Simulation summary

Within r²SCAN shifted to the HSE06 gap, CsNH2SO3 in P21/c is found to have an onset of direct absorption at 1 per μm of 8.09 eV, a calculated onset above band gap of 1.06 eV, an onset of direct absorption at 10 per μm of 8.68 eV, a direct absorption at 589 nm of 0.00 per μm and an efficiency of an ideal solar cell 0.5 μm thick by direct absorption of 0.0 %.
AcScGa2O6 in No. 148 was studied in r²SCAN shifted to the HSE06 gap, where its onset of direct absorption at 1 per μm equals 4.97 eV, its calculated onset above band gap equals 0.09 eV, its onset of direct absorption at 10 per μm equals 5.97 eV, its direct absorption at 589 nm equals 0.00 per μm and its efficiency of an ideal solar cell 0.5 μm thick by direct absorption equals 0.0 %.
RbK2CaI5 in No. 71 was studied in r²SCAN+rVV10 shifted to the HSE06 gap, where its onset of direct absorption at 1 per μm equals 4.67 eV, its calculated onset above band gap equals 0.41 eV, its onset of direct absorption at 10 per μm equals 5.32 eV, its direct absorption at 589 nm equals 0.00 per μm and its efficiency of an ideal solar cell 0.5 μm thick by direct absorption equals 0.0 %.
Within r²SCAN+rVV10 shifted to the HSE06 gap, KLiReBr6 in No. 163 is found to have an onset of direct absorption at 1 per μm of 2.96 eV, a calculated onset above band gap of 0.10 eV, an onset of direct absorption at 10 per μm of 3.10 eV, a direct absorption at 589 nm of 0.00 per μm and an efficiency of an ideal solar cell 0.5 μm thick by direct absorption of 3.9 %.